When PdSnF6 (R-3m) is calculated with DFT-PBEsol (remark: doubtful: the cell is unstable against strain in DFT), the c11 is 40.31 GPa, the c12 is 75.18 GPa, the c13 is 53.44 GPa, the c33 is 147.3 GPa and the c44 is 22.33 GPa.
We ran DFT-r2SCAN on Au3Rh2IrFe6 (C2/m) and found that its enthalpy of formation is -0.03 eV/atom.
We ran PET-MAD-S 1.6 (machine-learned potential) on ordered CdS0.625Te0.375 (P3m1) and found that its enthalpy of formation is -0.70 eV/atom.
When B4N3P (Cm) is calculated with r²SCAN-L, the hole effective mass (harmonic mean over directions) is 0.331 m_0.
When Ga2Zn2Y (I4/mmm) (under 3 GPa) is calculated with DFT-PBEsol (remark: without LO-TO splitting), the maximum zone-center phonon frequency (no LO-TO splitting) is 279 cm^-1.
We ran HSE06+D3 on Bi4S4Br2ICl (Fmm2) and found that its avg. distance from Cl to its 2 NNs is 2.761 angstrom.
When Mn2FeCoHfZrSi4 (P2) is calculated with DFT-HSE06, the total magnetic moment per atom is 1.11 Bohr magnetons per atom.
When Hf2S4Br3Cl (P1) is calculated with DFT (LDA), the average volume per atom is 23.2 Å^3/atom.
When Al2Ni4ZrHf (P-6m2) is calculated with DFT-r2SCAN, the mass density is 8.085 g/cm3, the average nearest-neighbour interatomic distance is 2.500 angstrom, the cell length a is 4.061 angstrom, the lattice parameter c is 8.029 angstrom and the average distance from the Hf site to its 8 nearest neighbors is 2.684 angstrom.
We ran r²SCAN+rVV10 on NiTa3 (P4/mmm) and found that its density of states within about 0.2 eV of the Fermi energy is 0.935 states/eV per atom and its mean magnitude of the group velocity on the Fermi surface is 3.936 10⁵ m/s.
We ran SCAN on Au3Sr2Ge (R-3m) (under biaxial strain of +1.5% in the (0001) plane, other dimensions fixed) and found that its density of states within about 0.2 eV of the Fermi energy is 0.376 states/eV per atom.
We ran AM05 on ZnTi2La (P4mm) and found that its average volume per atom is 19.9 Å^3/atom.
We ran r²SCAN+rVV10 on YTeH (P-6m2) (-3.6% uniaxial deformation along [0001]) and found that its calculated Eg is 1.58 eV.
We ran r²SCAN+rVV10 on RuLaSrBaO6 (R3) (-1.5% uniaxial deformation along [11-20]) (remark: not the ground state) and found that its total magnetic moment per atom is 0.30 Bohr magnetons per atom.
When ordered BaSn0.5Ge0.5 (Amm2) ((001) in-plane biaxial strain of +1.5%) is calculated with DFT-PBEsol, the density of states within about 0.2 eV of the Fermi energy is 0.369 states/eV per atom, the mean magnitude of the group velocity on the Fermi surface is 2.910 10⁵ m/s, the total energy per atom referenced to zero strain is 2.772 meV/atom and the average in-plane stress (σxx + σyy)/2 (tensile > 0) is 0.889 GPa.
We ran WC on SbGa3NAs3 (Pm) and found that its average volume per atom is 21.2 Å^3/atom.
When Ga3In2BN6 (Pmm2) is calculated with PET-MAD-S 1.6 (machine-learned potential) (remark: without LO-TO splitting), the maximum zone-center phonon frequency (no LO-TO splitting) is 910 cm^-1.
We ran DFT-PBEsol on Ga3InSb3As (Pmm2) (+1.5% uniaxial deformation along [100]) and found that its total energy per atom referenced to zero strain is 1.427 meV/atom and its uniaxial stress σ (positive in tension) is 1.017 GPa.
When GaAlSrPo4 (I222) is calculated with DFT-HSE06, the average volume per atom is 35.9 Å^3/atom.
We ran DFT-HSE06 on Ge5SSe3Te (R3m) ((0001) in-plane biaxial strain of -0.5%) and found that its calculated direct band gap is 0.848 eV, its total energy per atom referenced to zero strain is 0.354 meV/atom and its average in-plane stress (σxx + σyy)/2 (tensile > 0) is -0.484 GPa.
When In2GaAsSb2 (P-4m2) (at 8 GPa) is calculated with AM05, the average volume per atom is 27.0 Å^3/atom.
When ordered Ba0.5Ca0.5N2 (C2) (under biaxial strain of -3% in the (001) plane, other dimensions fixed) is calculated with PET-OMat-S (machine-learned potential) (remark: without LO-TO splitting), the maximum zone-center phonon frequency (no LO-TO splitting) is 1599 cm^-1.
When AlBi2Ca2BO8 (Cm) is calculated with r²SCAN+D3(BJ), the orientationally averaged electronic relative permittivity εr,∞ is 4.007 and the static refractive index n(0) averaged over directions is 2.002.
When Na2CdSTe (P3m1) is calculated with mBJ, the calculated direct band gap is 2.583 eV.